Within ωB97M-V/C-PCM//B3LYP-D4, the ethylenediamine-assisted reaction Si(OSiH₃)₂F-OSiH₃ + H2O (aq, Si-O cleavage, SiO₂ cluster model) (3 additional explicit H₂O, etchant at 1 mol L⁻¹, associative reaction path) (remark: this method missed its lab check; the change with temperature is unreliable) is found to have a log10 of the Eyring rate constant per bond (s⁻¹) at 80 °C and 1 M etchant of 4.9.

Within HSE06 ΔSCF on r2SCAN geometries, C on Si's site next to interstitial N in diamond cubic Si (Fd-3m) (charge -1, atom: Si with 1 N at 1.63 Å, 1 C at 1.96 Å and 2 Si at 2.41 Å, 1.6 Å from the defect) (remark: such values missed their lab check; one k-point can split like atoms by about 0.3 eV; the frozen core may make Si's shifts 10 to 20% too large) is found to have a Si 2p core-level shift (CLS) referenced to the ideal bulk crystal of -0.05 eV.

TiO₂:Si (α-PbO₂ structure, 4 Si_Ti in the 8-f.u. cell) (1 SQS cell, stress = 0) was studied in PBEsol (remark: the same calculation in r2SCAN+rVV10 missed its lab check; these methods wrongly put other TiO2 phases below rutile; the α-PbO2-type cell's phonons weren't tested), where its total energy referenced to the rutile polymorph equals 5.3 meV per formula unit.

a single Ru adatom on α-cristobalite SiO2(101) with 4.9 Si-CH3 per nm² (non-reacted adsorption configuration) was studied in r2SCAN+rVV10 (remark: this method missed its lab check; rests on an intact structure that is metastable against reacting with the surface), where its energy required to remove the adatom from the surface to vacuum as a free atom equals 0.80 eV.

Within HSE06-D3//r2SCAN+rVV10, adsorbed NH₃ on clean AlN(10-10) (molecular adsorption, coverage 1.08 nm⁻²) (remark: not checked against measurements) is found to have an adsorption energy, negative when adsorption is favourable of -1.95 eV.

Within RPBE, Mo_5 cluster on the clean Ti-terminated TiN(111) surface (lowest-energy structure found, unreacted with the surface) (remark: the same calculation in r2SCAN+rVV10 missed its lab check; the program warned about an electronic state; the slab's magnetism may be an artefact) is found to have an energy gain per atom on clustering of isolated adatoms (positive if clustering is favourable) of 0.92 eV and an energy to remove one atom from the cluster as an isolated adatom of 1.03 eV.

thermal ALD of Ru on Ru(0001) from Ru(CO)5, then HCHO (doses: 10 Pa for 2 s then 100 Pa for 10 s, with 5 s purges) was studied in a mean-field microkinetic model on rev-vdW-DF2 (worse than guessing on published processes) (remark: this model missed its lab check; the model has no sink for the precursor's carbon, so any that stays limits growth; unlimited, CVD-like growth from an endless supply of gas, with solid C favoured), where its net GPC (Ru, 100 °C) equals 2.8 atoms/nm² and its net GPC (Ru, 200 °C) equals 1800 atoms/nm².

Within DLPNO-CCSD(T)/CBS//B3LYP-D4 plus ωB97M-V/SMD solvation with no outer waters, the aqueous equilibrium [TeOF5]⁻ + HF ⇌ [TeF6(OH)]⁻ (remark: not checked against measurements, and ωB97M-V/SMD's mean absolute error on binding constants is 8.1 log units) is found to have a log Keq at 25 °C of -13.8.

Within rev-vdW-DF2//r2SCAN+rVV10, ZrCl₄-adsorbed hydroxylated bixbyite In₂O₃ (111) surface, 3.4 bridging OH groups/nm² (coverage 0.56 per nm², reacted: split into ZrCl3 (on In and O) and Cl (on In), 1 Zr-Cl bond opened) (remark: not checked against measurements; other products may be lower) is found to have a reactive chemisorption energy, gas-phase reference (negative = exothermic) of -2.84 eV.

Within a collision-limit estimate on ωB97M-V//PBE0-D3(BJ) with Lindemann falloff, the gas-phase reaction CH2CHNCH2 → CH2CNCH2 + H (remark: not checked against measurements) is found to have a common logarithm of an upper bound to k in s⁻¹ at 300 °C, N₂ bath gas at 100 Pa of -19.0.

the reaction WCl₅* + Zn* → WCl₄* + ZnCl* on the W(110) surface was studied in harmonic transition-state theory on optB88-vdW//rev-vdW-DF2 (remark: the same calculation in rev-vdW-DF2 missed its lab check on barriers; only an estimate, as no saddle converged), where its log10(kf/s⁻¹) at 200 °C, per site at unit coverages equals 12.1, its log10(kf/s⁻¹) at 300 °C, per site at unit coverages equals 12.1, its log10(kf/s⁻¹) at 400 °C, per site at unit coverages equals 12.2 and its 300 °C reverse rate constant per site at unit coverages, log10(k/s⁻¹) equals 8.6.

Within ωB97X-D3(BJ), gaseous Co(CO)2(NO)(N2)⁺ (doublet, cation of: dicarbonyl(dinitrogen)(nitrosyl)cobalt) is found to have a widest C–Co–N angle of 113 deg and an angle N-Co-N of 136 deg.